Calculated properties

When Pd2NiPtSi2 (Pmm2, no. 25) (3/3 superlattice) is calculated with AM05 (remark: doubtful: it includes the strain energy of another functional's geometry), the energy of formation is -0.72 eV/atom.
We ran r2SCAN+SOC on Nb2Al3Pt3 (Pmmm, no. 47) (1/1 superlattice) (remark: doubtful: it includes the strain energy of another functional's geometry) and found that its energy of formation is -0.63 eV/atom.
When SrLi2O2 (I41/amd, no. 141) is calculated with optB88-vdW (remark: doubtful), the hole mass (harmonic mean over directions) is 1.746 m_e.
We ran hybrid DFT (HSE06) on Gd3InO (Pm-3m, no. 221) (remark: doubtful: it includes the strain energy of another functional's geometry) and found that its energy of formation is -1.42 eV/atom.
When CoAu2Ni2 (I4mm) is calculated with DFT (PBEsol), the lattice constant a is 2.721 Å, the lattice constant c is 17.70 Å, the density is 14.46 g/cm³, the mean distance to the nearest neighbour is 2.549 Å and the mean distance from Au to its 12 nearest neighbours is 2.690 Å.
When Zr6CdIn (Pm-3, no. 200) (1/1 superlattice) is calculated with DFT-LDA (remark: doubtful: it includes the strain energy of another functional's geometry), the energy of formation is -0.21 eV/atom.
We ran SevenNet-0 (machine-learned potential) on Cr6CuPt (Pm-3, no. 200) (1/1 superlattice) and found that its shear modulus (Hill average) is 33.52 GPa, its Young's modulus (Hill average) is 96.07 GPa, its highest zone-centre vibration of the computed cell is 258.5 cm⁻¹, its Poisson's ratio (Hill average) is 0.433, its longitudinal speed of sound in a polycrystal is 5.398 km/s and its transverse speed of sound in a polycrystal is 1.857 km/s.
When La2Ni4InPb (Pmm2, no. 25) (1/1 superlattice) is calculated with PET-OMat-S (machine-learned potential), the bulk modulus is 73 GPa.